DFT results

- Ca4GeSi (R-3m, #166), absolute temperature 300 K: r²SCAN lattice thermal conductivity 5.2 W/(m K), isotopically pure lattice thermal conductivity 5.3 W/(m K), lattice thermal conductivity in 100 nm grains 3.7 W/(m K), lattice thermal diffusivity 4.0 mm²/s, isochoric heat capacity 1.28 MJ/(m³ K), heat capacity weighted anharmonic linewidth percent of frequency 1.9
- BaCaSe4Sr2 (P2/m, #10), absolute temperature 300 K: r2SCAN+rVV10 lattice thermal conductivity 4.9 W/(m K), isotopically pure lattice thermal conductivity 5.0 W/(m K), lattice thermal conductivity in 100 nm grains 3.2 W/(m K), lattice thermal diffusivity 3.7 mm²/s, isochoric heat capacity 1.31 MJ/(m³ K), heat capacity weighted anharmonic linewidth percent of frequency 1.2